First-principles data

r2SCAN meta-GGA gives the (010) facet of IrTm3 (No. 62) (outermost layer Tm, subsurface TmIr) a shift of the outer Tm atoms toward the vacuum, relative to the slab midplane of -0.12 Å. r2SCAN meta-GGA predicts that the (112) facet of ordered Cd0.5Zn0.5S (No. 115) (outermost layer S, subsurface CdZn) has a shift of the outer S atoms toward the vacuum, relative to the slab midplane of 0.11 Å. r2SCAN meta-GGA gives the (10-11) facet of La2Ni3Ru (No. 166) (outermost layer a half layer of Ni, subsurface La) a shift of the outer Ni atoms toward the vacuum, relative to the slab midplane of -0.34 Å. r2SCAN meta-GGA gives the (101) facet of AgFSrTe (No. 129) (outermost layer Te, subsurface AgF) a shift of the outer Te atoms toward the vacuum, relative to the slab midplane of 0.15 Å. r2SCAN+U gives the (110) facet of MnCrO4 (manganese(II) chromate) (No. 63) (outermost layer O, subsurface Cr and 2 O) a shift of the outer O atoms toward the vacuum, relative to the slab midplane of -0.14 Å. r2SCAN meta-GGA gives the (110) facet of sillenite Bi12GeO20 (outermost layer a half layer of Bi, subsurface 3 O) a shift of the outer Bi atoms toward the vacuum, relative to the slab midplane of -0.30 Å. r2SCAN meta-GGA predicts that the (100) facet of Rb4P2S6·6H2O (No. 14) (outermost layer a half layer of H, subsurface H, O, H, O, H, a half layer of H and Rb) has a shift of the outer H atoms toward the vacuum, relative to the slab midplane of -0.24 Å. r2SCAN meta-GGA predicts that the (010) facet of α-gadolinium metaborate (outermost layer 2 B, subsurface 2 O) has a shift of the outer B atoms toward the vacuum, relative to the slab midplane of -0.39 Å. r2SCAN+U predicts that the (100) facet of Ba3Fe2Ge4O14 (No. 5) (outermost layer a half layer of BaFe2, subsurface 2 O) has a shift of the outer Ba atoms toward the vacuum, relative to the slab midplane of -0.17 Å. r2SCAN meta-GGA predicts that the (100) facet of half-Heusler IrSbTi (outermost layer a half layer of Ir, subsurface TiSb) has a shift of the outer Ir atoms toward the vacuum, relative to the slab midplane of -0.41 Å. r2SCAN meta-GGA gives the (001) facet of CNTi4 (No. 14) (outermost layer 2 Ti, subsurface CN) a shift of the outer Ti atoms toward the vacuum, relative to the slab midplane of -0.28 Å. r2SCAN+U+rVV10 predicts that the (001) facet of C4H12N2O10P2V2 (No. 14) (outermost layer a half layer of H, subsurface 2 H and VO) has a shift of the outer H atoms toward the vacuum, relative to the slab midplane of -0.09 Å. r2SCAN+rVV10 gives the (100) facet of BaP4Te2 (No. 62) (outermost layer Te, subsurface Ba) a shift of the outer Te atoms toward the vacuum, relative to the slab midplane of 0.01 Å. r2SCAN meta-GGA gives the (011) facet of Au2InSn (No. 59) (outermost layer Sn, subsurface 2 Au) a shift of the outer Sn atoms toward the vacuum, relative to the slab midplane of 0.11 Å. r2SCAN meta-GGA predicts that the (101) facet of DyGe2Rh2 (No. 139) (outermost layer a half layer of Dy, subsurface Rh) has a shift of the outer Dy atoms toward the vacuum, relative to the slab midplane of -0.35 Å. r2SCAN meta-GGA predicts that the (101) surface of Hf2Pd2InSb (I-42d) (ending in half a plane of Pd over HfSb) has a shift of the outer Pd atoms toward the vacuum, relative to the slab midplane of -0.17 Å.